First-principles data

Task: estimate the DFT-r2SCAN result for Ni8Co2MnFe (space group P-31m, No. 162).
Answer: elastic constant C13 113.8 GPa, elastic constant C33 385.0 GPa, elastic constant C44 68.73 GPa, largest spin moment on one atom 3.452 μB, Poisson's ratio (Hill average) 0.329 and longitudinal speed of sound in a polycrystal 5.864 km/s

Q: What does DFT-PBEsol give for CuNi2W (space group P4/mmm, No. 123)?
A: The elastic constant C13 is 196.1 GPa, the elastic constant C33 is 253.6 GPa, the elastic constant C44 is 149.5 GPa, the Poisson's ratio (Hill average) is 0.319, the longitudinal speed of sound in a polycrystal is 5.291 km/s and the transverse speed of sound in a polycrystal is 2.728 km/s.